Simulation summary

Ti(NH$_{3}$)I$_{3}$(a) → Ti(NH$_{3}$)I$_{2}$(a) + I(a) on TiN(100)-N/Ti
functional: r2SCAN+rVV10//rev-vdW-DF2
remark: this method puts whole depositions too far uphill
reaction energy E$_{rxn}$, non-interacting separate adsorbates: 0.63 eV

the gas-phase dissociation ZrH2Cl⁺ → ZrH2 + Cl⁺
functional: ωB97M-V//ωB97X-D3(BJ)
remark: not checked against measurements
fragmentation energy at 0 K: 10.85 eV